formula & system & method & remark & result \\
\hline
V_O defect in the interface region of HfO2 on Ge(001) & 0.4 Å into the amorphous HfO2 from interface 1, the upper (001) face of Ge against HfO2 & r²SCAN & one site in one model; one charge is only metastable; the same calculation in HSE06 missed its lab check & Et − Ev (0/-2), Ge 0.50 eV \\
regular Ge-Ge bond with an added O atom near the nitrided GeO2/Ge(001) interface & 1.1 Å into the Ge from interface 2 & HSE & one site in one model; a metastable level; its rebonding leaves an atom further out short of a bond; this method missed its lab check & Et − Ev (+2/+1), Ge 0.33 eV \\